First-principles data

rhombohedral ordered GeTe$_{0.875}$Se$_{0.125}$ in R3m, Ge-site Ga (Ga$_{\mathrm{Ge}}$), 9b site (0.16, 0.84, 0.83), under growth conditions most favorable to the defect | r2SCAN+rVV10 with HSE06 band edges | defect formation energy with E$_{F}$ halfway between the VBM and CBM 0.56 eV
double perovskite GeLa$_{2}$MgO$_{6}$, Mg-site Ni (Ni$_{\mathrm{Mg}}$), at the chemical potential limit most favorable to the defect | r2SCAN with HSE06 band edges (remark: further charges may be stable) | defect formation energy with E$_{F}$ halfway between the VBM and CBM -0.04 eV
KNa2YSi6O15 in Imma, Al on Si's site, site 16j at 0.17 0.15 0.47, in the growth that favours it most | r2SCAN with HSE06 band edges | defect formation energy with E$_{F}$ halfway between the VBM and CBM 0.63 eV
orthorhombic S$_{3}$SnSr in Pnma, Sn-site Mn (Mn$_{\mathrm{Sn}}$), at the chemical potential limit most favorable to the defect | r2SCAN with HSE06 band edges (remark: further charges may be stable) | defect formation energy with E$_{F}$ halfway between the VBM and CBM 0.62 eV
zircon-type O$_{4}$PY, O-site N (N$_{\mathrm{O}}$), at the chemical potential limit most favorable to the defect | r2SCAN with HSE06 band edges | defect formation energy with E$_{F}$ halfway between the VBM and CBM 1.30 eV
BaCu2O2 in I41/amd, interstitial Ba, in the growth that favours it most | r2SCAN with HSE06 band edges (remark: further charges may be stable) | defect formation energy with E$_{F}$ halfway between the VBM and CBM 2.48 eV
orthorhombic O$_{3}$ScY in Ibca, native Sc interstitial (Sc$_{\mathrm{i}}$), at the chemical potential limit most favorable to the defect | r2SCAN with HSE06 band edges | defect formation energy with E$_{F}$ halfway between the VBM and CBM -1.31 eV
HfTiO4 in I41/a, Nb on Hf's site, in the growth that favours it most | r2SCAN with HSE06 band edges (remark: further charges may be stable) | defect formation energy with E$_{F}$ halfway between the VBM and CBM -0.50 eV
monoclinic GeO$_{6}$Si$_{2}$ in C2/c, Ge-site Al (Al$_{\mathrm{Ge}}$), at the chemical potential limit most favorable to the defect | r2SCAN with HSE06 band edges (remark: further charges may be stable) | defect formation energy with E$_{F}$ halfway between the VBM and CBM 0.68 eV
monoclinic AcAgCaTe$_{3}$ in P2$_{1}$/m, Ca-site Mn (Mn$_{\mathrm{Ca}}$), at the chemical potential limit most favorable to the defect | r2SCAN+rVV10 with HSE06 band edges (remark: further charges may be stable) | defect formation energy with E$_{F}$ halfway between the VBM and CBM 0.36 eV
cubic Mg$_{6}$O$_{8}$Sn in Fm-3m, Mg-site Ho (Ho$_{\mathrm{Mg}}$), at the chemical potential limit most favorable to the defect | r2SCAN with HSE06 band edges (remark: further charges may be stable; The perfect crystal gains by a distortion that a defect or a carrier set off in another calculation, so it is probably unstable at 0 K, and these numbers are for the undistorted form) | defect formation energy with E$_{F}$ halfway between the VBM and CBM 1.05 eV
Ba2InNbO6 in Fm-3m, Nb on In's site, in the growth that favours it most | r2SCAN with HSE06 band edges (remark: further charges may be stable) | defect formation energy with E$_{F}$ halfway between the VBM and CBM -1.68 eV
ilmenite-type LiNbO3 in R-3, Ho on Li's site, in the growth that favours it most | r2SCAN with HSE06 band edges (remark: further charges may be stable) | defect formation energy with E$_{F}$ halfway between the VBM and CBM -1.66 eV
monoclinic O$_{3}$W in P2$_{1}$/c, O monovacancy (V$_{\mathrm{O}}$), 4e position (0.25, 0.18, 0.49), grown under conditions most conducive to this defect | r2SCAN with HSE06 band edges (remark: further charges may be stable) | defect formation energy with E$_{F}$ halfway between the VBM and CBM -1.00 eV
cubic Hf$_{3}$N$_{4}$, Hf-site Nb (Nb$_{\mathrm{Hf}}$), chemical potentials set by the host's decomposition products | r2SCAN with HSE06 band edges | defect formation energy with E$_{F}$ halfway between the VBM and CBM 0.39 eV
Pb3ZrTi2O9 in Pmm2, Eu on Pb's site, site 1a at 0 0 0, in the growth that favours it most | r2SCAN with HSE06 band edges | defect formation energy with E$_{F}$ halfway between the VBM and CBM 0.21 eV